formula  symmetry  method  computed direct band gap [eV]
AgZn2GaS4  I-4  HSE  2.49